LAK on r2SCAN geometries gives an O atom (bonded to 2 In and 1 Ga; 3.56 Å from the defect) at an O vacancy holding two H (charge 0; as two H on metals; the missing O was bonded to 1 Ga and 3 Zn; nearest metals Zn at 1.7 Å, Zn at 1.9 Å, Zn at 1.9 Å, Ga at 2.4 Å and In at 3.5 Å) in amorphous mixed oxide of indium, gallium and zinc in the atomic proportions 1:2:1 (remark: such values missed their lab check; a learned potential made the glass; includes a lasting rearrangement of the glass) a quadrupole coupling C_Q of ¹⁷O of 4.53 MHz. ωB97M-V//ωB97X-D3(BJ) gives gaseous TaO2H (name: hydridodioxotantalum) a Ta 5d share of the extra electron's orbital in the relaxed anion of 44 %, a Ta 6s share of the extra electron's orbital in the relaxed anion of 32 %, a O 2p share of the extra electron's orbital in the relaxed anion of 5 %, a share of the extra electron's orbital in the relaxed anion that lies outside the free atoms' occupied shells of 15 % and a root-mean-square radius of the extra electron's orbital in the relaxed anion of 1.7 Å. HSE06 ΔSCF on r2SCAN+rVV10 geometries gives a surface Hf atom (bonded to 6 O, and to O of the adsorbate; 2.0 Å below the adsorbate-free surface's top heavy atom) beside the adsorbed product of the step O-HfI3* + H2O → O-HfI2(OH)* + HI (earlier: HfI4 binds at O-H and loses I as HI) on hydroxylated monoclinic HfO₂(1̄11) surface (2.3 terminal OH/nm², 2.3 bridging OH/nm²) (areal coverage of 0.76 per square nanometer) (remark: its lab check passed, but had no case like this; its calibration, in a metal, may not carry over; the product may have lower forms; less sure for a transition metal in a compound) a core-level Hf 4f7/2 binding energy (from the vacuum level of the adsorbate-free surface, calibrated to one measured line) of 21.41 eV. LC-ωPBE-D3(BJ)/SMD//B3LYP-D4 predicts that Si–N bond cleavage by aqueous OH⁻ in the silicon nitride cluster model Si(NH₂)₂F-NHSiH₃ (with 2 extra explicit water molecules and 1 M etchant, via an associative route) (remark: this method missed its lab check) has a Gibbs energy of the product complex relative to the separated reactants (25 °C) of -28.2 kJ/mol.